Calculated properties

ωB97M-V/SMD//B3LYP-D4 with no outer waters run on [La(C6H5O7)(H2O)6]⁰(aq), tricapped trigonal prismatic, singlet, ligand bound by 3 carboxyl O, protonated at alcohol O; ligand, in any protonation state: citrate finished: minimum WBI of the La–O bonds to the ligand's carboxyl donor atoms = 0.30, largest lanthanum–carboxyl oxygen Wiberg bond order = 0.33, lowest La–O(H2O) WBI = 0.21, greatest La–O_w Wiberg index among the water ligands = 0.24